{"formula": "clean Cu(111) surface", "case": "bis(ethylcyclopentadienyl)ruthenium adsorbed on a full inhibitor layer of 1-octanethiol (bound by OctSH → C8H17S* + ½ H2; 6.1 per nm²), less one molecule per cell,, 1.48 nm² periodic slab model", "xc": "transition-state theory on optB88-vdW//r2SCAN+rVV10", "remark": "not checked against measurements; with estimated vibrations", "log10 of the molecular desorption rate constant in s⁻¹ at 150 °C": 9.1, "log10 of the molecular desorption rate constant in s⁻¹ at 250 °C": 10.9, "log10 of the molecular desorption rate constant in s⁻¹ at 350 °C": 12.0}
{"formula": "clean W(110) surface", "case": "(tert-butylimido)tris(dimethylamido)tantalum adsorbed on a full inhibitor layer of (dimethylamino)trimethylsilane (bound by SiMe3(NMe2) → SiC5H14N* + ½ H2; 2.0 per nm²), 1.48 nm² periodic slab model", "xc": "transition-state theory on r2SCAN+rVV10", "remark": "not checked against measurements; with estimated vibrations", "log10 of the molecular desorption rate constant in s⁻¹ at 150 °C": 12.3}